First-principles data

Q: What does HSE06 ΔSCF on r²SCAN geometries give for a Zn atom (neighbours O at 1.97, 1.99, 2.06 and 2.19 Å; H at 1.68 Å; nearest metal Zn at 2.75 Å; 1.68 Å from the defect) at interstitial H (charge -1; as H on metal; nearest metals Zn at 1.7 Å, Zn at 1.8 Å, In at 2.2 Å, Zn at 2.5 Å and In at 3.2 Å) in InGaZnO<sub>4</sub> in the amorphous phase (remark: not checked against measurements; a learned potential made the glass; usually not the lowest form at this charge; without the cell's charged background, about 0.2 eV higher per unit of positive charge)?
A: The core-level Zn 2p binding-energy shift (relative to its element's mean in the defect-free film) is 0.12 eV.